first transition state in the aqueous oxidation of the Si-P bond of SiH2(OH)-PH2 (a cluster model of phosphorus-doped silicon) by H2O2, 3 further explicit waters, etchant at 1 mol/L, multistep oxidation; at this point: Si-O forms and H transfer
functional: B3LYP-D4/C-PCM
Si–P_LG distance (LG: leaving group): 2.301 angstrom
imag. freq. (abs. value): 446 1/cm
bond-forming Si–O distance: 1.987 angstrom
angle between the forming bond and the leaving-group bond: 83 °

second transition state in the aqueous cleavage of the Si-P bond of SiH2(OH)-PH2 (a cluster model of phosphorus-doped silicon) by HF, 3 further explicit waters, etchant at 1 mol/L, associative path; at this point: Si-P breaks and H transfer
functional: B3LYP-D4/C-PCM
Si–P_LG distance (LG: leaving group): 2.478 angstrom
imag. freq. (abs. value): 954 1/cm